1. non-crystalline In-Ga oxide of metal composition In:Ga = 1:5, O atom (bonded to 1 In and 2 Ga; 3.61 Å from the defect) at an O vacancy (charge +2; the missing O was bonded to 1 In and 2 Ga; nearest metals Ga at 2.5 Å, In at 2.7 Å, In at 3.4 Å, Ga at 3.6 Å and Ga at 3.7 Å): r2SCAN meta-GGA (remark: such values missed their lab check; a learned potential made the glass; includes a lasting rearrangement of the glass) NQCC C_Q for ¹⁷O 6.61 MHz, electric field gradient asymmetry parameter 0.51